Computed values

| Crystal | Symmetry | Case | Method | Remark | Result |
|---|---|---|---|---|---|
| Nb(CH3)3Cl(a) → Nb(CH3)3(a) + Cl(a) on the Si-terminated (10-12) face of NbSi2 | - | - | RPBE//rev-vdW-DF2 | the barrier may be far too high, as the path may not begin at the reactant's lowest pose | activation barrier from the adsorbed reactant 0.54 eV |
| Ta(NH2)F5* → TaF5* + NH2* on the N-terminated ε-TaN(10-11) surface | - | - | harmonic transition-state theory on optB88-vdW//rev-vdW-DF2 | the same calculation in rev-vdW-DF2 missed its lab check on barriers; a bond is so stretched that an adsorbate may be little more than its pieces; the barrier may be far too high, as the path may not begin at the reactant's lowest pose | log10 of the forward rate constant in s⁻¹ (200 °C) 4.2; log10 of the forward rate constant in s⁻¹ (300 °C) 6.0; log10 of the forward rate constant in s⁻¹ (400 °C) 7.2 |
| aqueous half-reaction [MoF(OH)4(H2O)]⁻ + H⁺ + e⁻ ⇌ [MoF(OH)3(H2O)2]⁻ | - | - | ωB97M-V/C-PCM//B3LYP-D4 with no outer waters | the same calculation in ωB97M-V/SMD missed its lab check | standard reduction potential vs SHE -0.67 V |
| S in place of one Al atom 2.4 Å below the Al(111) surface | - | S relaxes off the site | rev-vdW-DF2 | this method missed its lab check on pure metals | substitution energy (S taken from gaseous H2S minus H2, Al returned to solid Al) -0.12 eV; segregation energy (from the like site 4.7 Å deep, negative if this site is favored) -0.27 eV |
| gas-phase oxidative addition of NH3 to Pt(CH3)2(CO) to form PtH(CH3)2(NH2)(CO) | - | - | r2SCAN-D4//ωB97X-D3(BJ) | the same calculation in ωB97M-V missed its lab check on activation energies | activation enthalpy at 298 K (from separated reactants, singlet path) 77.9 kJ/mol |
| reaction MoF6(g) + 7 SiHCl3(g) → MoSi2(s) + 7/2 SiCl4(g) + 3/2 SiF4(g) + 7 HCl(g) | - | - | rev-vdW-DF2 | this method missed its lab check, putting depositions too far uphill | electronic reaction energy -2.22 eV; reaction free energy with each gas at 1 bar (200 °C) -4.34 eV; reaction free energy with each gas at 1 bar (300 °C) -4.76 eV; reaction free energy with each gas at 1 bar (400 °C) -5.18 eV |
| In2O3 (amorphous) | - | O vacancy (charge +1; the missing O was bonded to 3 In; nearest metals In at 2.0 Å, In at 2.1 Å, In at 2.5 Å, In at 3.4 Å and In at 3.7 Å) | HSE06 | not checked against measurements; a learned potential made the glass | energy relative to the mean of the two neighbouring charge states (positive if this form is never stable) 0.77 eV |
| Ti2N | No. 136 | Mn at an interstitial site | r2SCAN | not checked against measurements | solution energy (against bulk Mn) 4.22 eV |
| hydroxylated rutile SnO2(110), with 4.7 terminal OH and 4.7 bridging OH per nm² | - | reaction O-H* + SiMe3(NMe2) → O-SiMe3* + HNMe2 (SiMe3(NMe2) = (dimethylamino)trimethylsilane), surface cell area 1.29 nm², p = 10 Pa | transition-state theory on r2SCAN+rVV10 | this method missed its lab check on sticking probabilities; a lower path may exist; a lower, reacted state exists; sensitive to the slab's thickness | log10 of the net rate per site in s⁻¹, ignoring competing reactions (150 °C) -3.4; log10 of the net rate per site in s⁻¹, ignoring competing reactions (250 °C) -3.2; log10 of the net rate per site in s⁻¹, ignoring competing reactions (350 °C) -3.0; log10 of the net rate per site in s⁻¹, ignoring competing reactions (450 °C) -2.9 |
| dissociative electron attachment to gas-phase FeBr(CO)2 producing FeBr(CO)⁻ and CO | - | - | PBE0-D3(BJ)//ωB97X-D3(BJ) | not checked against measurements; a ground state's spin is unsure | thermochemical threshold energy at 0 K -0.53 eV |
| Mg in place of Ga paired with O in place of N at the 180° domain wall on (21-30) in wurtzite GaN | - | an IDB* with a kink every 2½ cells, whose step moves those kinks, charge 0, defect at (0.333, 0.667, 0) and (-0.333, 0.333, 0) of the non-polar parent's cell, one defect per 87 Å² of wall | HSE06 on r2SCAN+rVV10 geometries | not checked against measurements | binding energy to the wall (positive if they attract) 0.243 eV; size of its energy difference between the two domains 0.000 eV |
| RuAl(110) (clean surface) | - | F atom (bonded to B, and to Ru of the surface; one of 2 alike) of intact adsorbed BF3, coverage 1.00 × 10¹⁴ cm⁻² | r2SCAN ΔSCF on r2SCAN+rVV10 geometries | not checked against measurements | core-level F 1s binding-energy shift (relative to F bonded to B in gaseous BF3, after adding the adsorbate-free surface's work function) -4.27 eV; initial-state part of the F 1s shift (relative to F bonded to B in gaseous BF3, after adding the adsorbate-free surface's work function) -0.52 eV; final-state (screening) part of the F 1s shift (relative to F bonded to B in gaseous BF3, after adding the adsorbate-free surface's work function) -3.75 eV |